DFT results

crystal & space group & system & theory & remark & result & measured \\
\hline
4H-SiC & - & pair made of the C self-interstitial and a F interstitial (C_{i}–F_{i}), 4H polytype, charge -2, spin 1/2, about Cs symmetry, nucleus: F with 4 Si at 1.91 to 2.05 Å, part of the defect, 2.39 Å from the atom with the most spin & HSE06 & in a test radical the isotropic part was over 25% off the all-electron value & ¹⁹F isotropic hfc constant -8.34 MHz; anisotropic ¹⁹F hyperfine constant b (A∥ = a + 2b) 3.55 MHz & - \\
perovskite SrTiO3 with 1 Sr replaced by Y and 1 Ti by Al in a supercell of 8 formula units & - & one SQS realization, zero-stress geometry, s.g. P1, a ≤ b ≤ c in pseudocubic notation & PBEsol on r²SCAN+rVV10 geometries & not checked against measurements & a-axis Born effective charge averaged over the Sr atoms 2.54 e; average Z*bb(Sr) 2.55 e; avg. Sr Born effective charge (BEC, cc component) 2.58 e; a-axis Born effective charge averaged over the Y atoms 3.93 e; average Z*bb(Y) 4.14 e; avg. Y Born effective charge (BEC, cc component) 3.75 e & - \\
amorphous In-Ga mixed oxide with a molar In-to-Ga ratio of 2:1 & - & Ga atom (bonded to 4 O; 2.77 Å from the defect) at an O vacancy holding one H (charge -1; as H on metal; the missing O was bonded to 3 In and 1 Ga; nearest metals In at 1.7 Å, Ga at 2.2 Å, In at 2.2 Å, Ga at 2.5 Å and Ga at 3.5 Å) & LAK on r²SCAN geometries & such values missed their lab check; a learned potential made the glass; metals trap two of the electrons, and in HSE06 such forms are almost never as stable as charge +1; the sign means little, as η is near 1 & C_Q (e²qQ/h) of ⁷¹Ga -14.7 MHz & - \\
C11b MoSi2 (312) twin boundary & - & - & PBEsol & not checked against measurements & separation energy 3.08 J m-2 & - \\
amorphous In-Ga-Zn-O (In:Ga:Zn = 1:3:6) & - & metal with a share of the trapped electrons at interstitial H (charge -1; with two electrons trapped on metals) & r²SCAN ΔSCF & not checked against measurements; a learned potential made the glass; some sites may ionize in a larger cell; some sites include a lasting rearrangement of the glass; most sites are probably less stable than at charge +1 & 1σ spread of the In 3d core-level binding-energy shift over 11 sites where that atom is In 0.28 eV; 1σ spread of the Zn 2p core-level binding-energy shift over 10 sites where that atom is Zn 0.46 eV & - \\
V_O + H near the interface of a-Al2O3 on a-InGaZnO4 & - & a-Al2O3 side of interface 2, d = 0.4 Å & r2SCAN & one site in one model; includes a wider rearrangement of the stack; an unsure charge correction; a lower structure may be missing; the passivant doesn't stay bonded at the defect; not checked against measurements & binding energy of H relative to a free H atom (positive if bound), charge state +2 before and after binding 1.81 eV; binding energy of H relative to a free H atom (positive if bound), Fermi level at the VBM of amorphous InGaZnO4 5.09 eV; energy released on binding a free H atom, with the Fermi level at mid-gap of amorphous InGaZnO4 4.33 eV; hydrogen binding energy (positive when bound, relative to the free atom) for EF at the bottom of the conduction band of amorphous InGaZnO4 3.58 eV & - \\
bare TiN(100) surface & - & F atom (bonded to C, and to Ti of the surface; one of 2 alike) of intact adsorbed CF3COOH, adsorbate coverage of 0.86 per nm² & RPBE ΔSCF on r²SCAN+rVV10 geometries & not checked against measurements; at best metastable, as a reacted form is lower & F 1s CLS vs. C-bonded F in gas-phase CF3COOH (WF of the adsorbate-free surface added) -2.83 eV & - \\
amorphous In-Zn mixed oxide with a molar In-to-Zn ratio of 1:1 & - & O atom (bonded to 1 In and 2 Zn; to 2 In and 3 Zn without the defect; 1.60 Å from the defect) at interstitial H (charge -1; as a hydroxyl; nearest metals Zn at 2.3 Å, In at 2.5 Å, In at 2.6 Å, In at 2.8 Å and In at 2.8 Å) & HSE06 on r²SCAN geometries & such values missed their lab check; a learned potential made the glass; metals trap two of the electrons, and in HSE06 such forms are almost never as stable as charge +1; includes a lasting rearrangement of the glass; the sign means little, as η is near 1 & ¹⁷O quadrupole coupling C_Q (eQV_zz/h) -4.25 MHz & - \\
ZnO & - & pair made of Si incorporated on the Zn sublattice and Sn incorporated on the Zn sublattice (Si_{Zn}–Sn_{Zn}), charge +2, atom: Sn with 4 O at 2.10 to 2.58 Å, part of the defect & PBEsol ΔSCF on r²SCAN geometries & such values missed their lab check, which had only other elements & Sn 3d core-level shift with respect to Sn_Zn in the +2 charge state -1.27 eV & - \\
orthorhombic Pca2₁ ZrO2 & - & coherent with the (111) plane of the polar phase at 0% biaxial strain, in its own most stable orientation & HSE06 on r²SCAN+rVV10 geometries & not checked against measurements & highest occupied level relative to that of the polar Pca2_1 film, aligned at the anions 0.00 eV; conduction band minimum relative to that of the polar Pca21 film (aligned at the anions) 0.00 eV & - \\
the aqueous cleavage of the Si-N bond of Si(NHSiH3)F2-NHSiH3 (a cluster model of silicon nitride) by acid hydrolysis with H3O⁺ & - & 3 further explicit waters, etchant at 1 mol/L, associative path & r²SCAN-D4/SMD//B3LYP-D4 & this method missed its lab check & reactant-complex free energy at 25 °C, referenced to the free reactants 34.5 kJ mol⁻¹; Gibbs free energy change at 25 °C from the separated reactants to transition state 1 (Si-O bond-forming step) 58.1 kJ mol⁻¹; G_rel of the 1st intermediate (adduct, T = 25 °C, referenced to separated reactants) 18.7 kJ mol⁻¹; ΔG(IM2) relative to isolated reactants (adduct, T = 25 °C) 20.1 kJ mol⁻¹; Gibbs free energy change from the isolated reactants to transition state 3 (silicon–nitrogen bond scission) at 25 °C 25.7 kJ mol⁻¹; Gibbs free energy change from the separated reactants to the product complex at 25 °C -44.0 kJ mol⁻¹ & - \\
Ag & Fm-3m, #225 & (111) facet, non-reconstructed & PBEsol & not checked against measurements & surface energy σ 1.01 J m-2 & Ag (Fm-3m): mean surface energy 1.1 J/m² (solid-vapour, at the melting point) \\
an adatom of Ni on free-standing monolayer GaS & - & - & r²SCAN+rVV10 + spin-orbit coupling & the same atoms are lower as another defect; an unsure charge correction; such values missed their lab check & (-/2-) double acceptor level above the valence band 3.25 eV; (-/2-) double acceptor level below the conduction band -0.44 eV; CTL (-1/-2) w.r.t. vacuum -3.24 eV & - \\
the gas-phase reaction BH2F → BF + H2 & - & - & RPBE//PBE0-D3(BJ) & the same calculation in ωB97M-V missed its lab check on main-group barriers & activation enthalpy at 298 K (one step) 362.2 kJ mol⁻¹ & - \\
anatase TiO2 & I4_1/amd, #141 & pair made of N incorporated on the O sublattice and N incorporated on the O sublattice (N_{O}–N_{O}), charge +2, atom: N with 1 N at 1.24 Å and 3 Ti at 1.99 to 2.73 Å, part of the defect & r2SCAN & - & net Bader charge on N in the ground state -0.49 e & - \\
amorphous SiO2 with 4.1 OH per nm² & - & reaction O-[C4H12NSi]* + HfCp(OMe)3 → O-Hf(C5H5)(OMe)2* + [C4H12NSi]OMe (HfCp(OMe)3 = (cyclopentadienyl)trimethoxohafnium) at a full inhibitor layer of bis(dimethylamino)dimethylsilane (bound by SiMe2(NMe2)2 + H* → SiC4H12N* + C2H7N; 2.1 per nm²), less one molecule per cell,, 1.45 nm² cell, gas at 10 Pa & transition-state theory on optB88-vdW//r²SCAN+rVV10 & not checked against measurements; from a constrained structure, not a true saddle; one patch of a glass that a learned potential made; the reference layer relaxed to a lower form; the slab has a lower form; with estimated vibrations & log10 k_fwd (k_fwd in s⁻¹, adsorbed reactant) at 250 °C -6.1 & - \\
one Nb atom on free-standing graphene with a divacancy whose 4 rim atoms are replaced by N & - & - & rev-vdW-DF2 on r²SCAN+rVV10 geometries & the same calculation in r2SCAN+rVV10 missed its lab check & adsorption energy at the most stable site, relative to the isolated atom (positive = bound) 8.20 eV; ETS − E_free atom for penetration through the sheet -7.45 eV; most favourable site energy, adatom on the perfect sheet taken as zero -6.73 eV; energy of the penetration transition state referenced to the adatom on the pristine sheet -5.98 eV & - \\
amorphous Ga-Zn mixed oxide with a molar Ga-to-Zn ratio of 5:1 & - & O vacancy holding one H (charge 0; as H on metal; the missing O was bonded to 3 Ga; nearest metals Ga at 1.5 Å, Ga at 1.8 Å, Ga at 2.1 Å, Ga at 3.2 Å and Ga at 3.7 Å) & HSE06 & not checked against measurements; a learned potential made the glass & ΔE vs. the mean of the q+1 and q−1 charge states (state q never stable if ΔE > 0) 1.35 eV & - \\
the reaction CH3CH2CHC* → CH2CH2CHC* + H* on Ru(0001) & - & - & rev-vdW-DF2 & not checked against measurements & energy change of the surface reaction, each species adsorbed on its own -0.15 eV & - \\
hydroxylated α-Al2O3(0001), with 15.3 bridging OH per nm² & - & C atom (in C13H17HfO; bonded to 3 H and C; C-C 1.50 Å) of the adsorbed product of the step O-H* + Hf(MeCp)2Me(OMe) → O-Hf(MeCp)2(OMe)* + CH4, coverage 0.73 per nm² & r²SCAN on r²SCAN+rVV10 geometries & the product may have lower forms & C Bader charge (ground state) 0.02 e; Bader charge on C in the core-hole state, including the charge of the hole -1.13 e; increase in the adsorbate's Bader electron population with the core hole (an overestimate of the charge transfer) 0.10 & - \\
SiBr4 adsorbed on β-Si3N4(0001) with 6.0 NH2 and 6.0 NH per nm² & - & coverage 0.67 per nm², intact & r²SCAN+rVV10 & - & minimum non-bonding separation of adsorbate Br from surface H 3.04 Å; largest change in Br-Si bond length on adsorption 0.002 Å & - \\
interstitial O in amorphous In-Ga-Zn oxide (In:Ga:Zn = 2:1:1) & - & at a site where it rests at charge 0 as a peroxide ion, with O bonded to In at 2.12 Å, In at 2.22 Å, and O bonded to Zn at 2.01 Å, In at 2.16 Å & DD-PBE0 & a learned potential made the glass; not checked against measurements, and a related check on crystals missed; a single hole may be bound too weakly; one site in one model & effective correlation energy U_eff -1.23 eV & - \\
vacancy left by removing one Si atom from the Os/Si-terminated (110) surface of CsCl-type OsSi & - & unreconstructed & RPBE & the same calculation in r2SCAN missed its lab check on pure metals' adatoms; this ideal face wouldn't be stable in equilibrium & migration barrier parallel to [001] 0.43 eV; activation energy for diffusion along [001] (formation + migration), stoichiometric crystal at 300 °C 2.78 eV; hopping barrier across [001] 1.44 eV; activation energy for diffusion perpendicular to [001] (formation + migration), stoichiometric crystal at 300 °C 3.80 eV & - \\
amorphous In-Ga-Zn-O (In:Ga:Zn = 1:1:2) & - & O atom (bonded to 1 In, 1 Ga and 2 Zn at 1.91 to 2.21 Å), non-defective cell, melt-quench realization 1 & r2SCAN & such values missed their lab check; a learned potential made the glass; the sign means little, as η is near 1 & ¹⁷O quadrupole coupling C_Q (eQV_zz/h) -2.03 MHz; EFG tensor asymmetry 0.91 & - \\
hydroxylated monoclinic HfO2(-111) surface (2.3 terminal OH/nm², 2.3 bridging OH/nm²) & - & C atom (bonded to N and 2 C; C-N 1.36 Å, C-C 1.40 to 1.41 Å) of intact adsorbed benzotriazole, adsorbate coverage of 0.76 per nm² & HSE06 ΔSCF on r²SCAN+rVV10 geometries & its lab check passed, but had no case like this & EB(C 1s) (adsorbate-free surface E_vac = 0, calibrated to one experimental line) 291.05 eV & - \\
bare W(110) & - & Si atom (in ClSi; bonded to Cl, and to 4 W of the surface) of reacted SiCl4 (split into ClSi (on W) and 3 × Cl (on W)), coverage 0.88 per nm² & r²SCAN+rVV10 & other products may be lower & r(Si-Cl) 2.05 Å; shortest Si–W bond length to the surface 2.42 Å; d_max(Si–W) to the surface 2.81 Å; z − z(top heavy atom of the adsorbate-free surface) 1.8 Å & - \\
clean (110) surface of molybdenum & - & reaction MoO2Cl2 → MoO2Cl2* (between the inhibitors) at a full inhibitor layer of pivalic acid (bound by tBuCOOH → C5H9O* + O* + ½ H2; 2.6 per nm²), supercell area of 1.54 nm² & optB88-vdW//r²SCAN+rVV10 & not checked against measurements; the inhibitors move aside, over an unknown barrier & final-state energy with products adsorbed, relative to reactants at infinite separation -2.01 eV & - \\
gaseous SiCl2(CH3)2 & - & 10 Pa in N2 diluent (100 Pa) & unimolecular rate theory on ωB97M-V//PBE0-D3(BJ) & this method missed its lab check on main-group rates; faster routes may be missing & lg(k/s⁻¹) at 100 °C, total for one-step unimolecular decomposition -31.8; lg(k/s⁻¹) at 200 °C, total for one-step unimolecular decomposition -22.1; lg(k/s⁻¹) at 300 °C, total for one-step unimolecular decomposition -15.8; lg(k/s⁻¹) at 400 °C, total for one-step unimolecular decomposition -11.3; T at which k_uni,tot = 0.01 s⁻¹ (one-step decomposition) 730 °C & - \\
gas-phase dissociative ionization e⁻ + SeCl(OEt) → SeCl + OEt⁺ (rearranged) + 2 e⁻ & - & - & B2GP-PLYP-D3(BJ)//ωB97X-D3(BJ) & not checked against measurements & thermodynamic threshold (T = 0 K) 8.63 eV & - \\
clean (111) surface of copper & - & reaction SiH3(NiPr2) → C6H16NSi* + H* (by C-H scission; SiH3(NiPr2) = (diisopropylamino)silane) at a full inhibitor layer of aniline (bound by aniline → C6H6N* + ½ H2; 5.4 per nm²), less one molecule per cell,, at a gas pressure of 10 Pa, in a 1.48 nm² simulation cell & transition-state theory on r²SCAN+rVV10 & not checked against measurements; with estimated vibrations & log10(ν / s⁻¹) of the reaction out of the adsorbed state at 250 °C 12.4; log10 k_fwd (k_fwd in s⁻¹, adsorbed reactant) at 250 °C -10.6 & - \\
CHCHC* dissociation to CCHC* + H* at the (111) surface of nickel & - & - & harmonic transition-state theory on r²SCAN+rVV10//rev-vdW-DF2 & the same calculation in rev-vdW-DF2 missed its lab check on barriers & log10 k_fwd (s⁻¹) at 200 °C 5.6; log10 k_fwd (s⁻¹) at 300 °C 7.0; log10 k_fwd (s⁻¹) at 400 °C 7.9; lg(k_rev/s⁻¹) at 300 °C, site-normalised, unit coverages 7.7 & - \\
S substituting for Si at the coincidence interface of tetragonal MoSi2(110) with Ti(0001) & - & one impurity atom per 0.71 nm², near-coincidence match of 4:9 surface cells, in-plane rotation 0.1°, misfit accommodated by straining the titanium 2.8% and 2.5% & r2SCAN & this method missed its lab check; an idealized interface, with no sites tried inside the Ti; a lower structure may exist; a lower, rearranged form isn't counted; the conductor would break within itself first & solute-induced change in the work of separation per solute atom in the Rice-Wang model, solute on the Ti side after fracture (negative = embrittling) -2.48 eV; change in work of separation per unit area (solute on the Ti fracture surface) -0.56 J m-2 & - \\